Computed values

In2GaP2Sb [I-4m2], Zn substituting for In, 1 in 10 / HSE06 / theoretical max. energy gap near E_F 0.624 eV / theoretical HOMO-LUMO energy gap ΔE_HL 0.000 eV
Al2CaS2Se2 [Cccm, orthorhombic], V_S^×, 56-atom cell / r²SCAN / theoretical max. energy gap near E_F 2.663 eV / theoretical HOMO-LUMO energy gap ΔE_HL 2.663 eV